[r²SCAN] rhombohedral La6CoZnIn2 (R-3, rhombohedral): quadrupole coupling size (Co) = 1.52 MHz, highest NQR line (Co) = 0.325 MHz, field gradient Vzz (Zn) = 5.13 ×10²¹ V/m², field gradient's asymmetry (Zn) = 0.00, quadrupole coupling size (Zn) = 15.1 MHz, highest NQR line (Zn) = 4.54 MHz
[r2SCAN+rVV10] KRhRuCl6 (P312): formation energy = -1.1 eV/atom